Simulation summary

Crystal & Symmetry & Theory & ħω_p [eV] & Square root of the mean-square Fermi velocity [×10⁵ m/s] & ρλ [×10⁻¹⁶ Ω m²] & Smallest intraband plasma frequency [eV] & Maximum plasma frequency [eV] & Resistivity × MFP along the best axis [×10⁻¹⁶ Ω m²] \\
\hline
orthorhombic intermetallic Ag4Au2Ga & Cmmm & r²SCAN & 5.94 & 9.81 & 14.5 & 4.70 & 6.76 & 11.6 \\
Hf3Zn2Ga4 & C2/m & r²SCAN & 3.12 & 5.50 & 29.8 & 2.49 & 4.06 & 19.8 \\
tetragonal intermetallic InSnBi2 & P4/mmm & r2SCAN+rVV10 & 8.29 & 11.9 & 8.92 & 8.26 & 8.35 & 8.75 \\
orthorhombic intermetallic CaAuCd & Pnma & r²SCAN & 4.48 & 6.39 & 17.0 & 4.17 & 4.76 & 14.4 \\